DFT results

FeF₃ (R32), transition: Néel by r²SCAN+U fit to orders -> paramagnetic Curie temperature θ_p by total-energy mapping of magnetic orders -499 K, magnon band width W_mag (fit to spin configurations) 51 meV, spin-wave velocity (total-energy mapping) 16.6 km s⁻¹ [observed: FeF3 (rhombohedral, R-3c): Curie-Weiss temperature = -600 K (approximate)]
NaFeO₂ (I4̄2d), transition: Néel by r²SCAN+U fit to orders -> paramagnetic Curie temperature θ_p by total-energy mapping of magnetic orders -1172 K, magnon band width W_mag (fit to spin configurations) 118 meV, spin-wave velocity (total-energy mapping) 37.1 km s⁻¹